DFT results

## Ca-La-Cu compound Ca3La2Cu6 (R-3m, #166)
r²SCAN+rVV10 results
magnetic moment: 0.00 μ_B/atom

## CuPt2Ru2IrO12 (Cmmm, #65)
DFT-r2SCAN results
magnetic moment: 0.00 μ_B/atom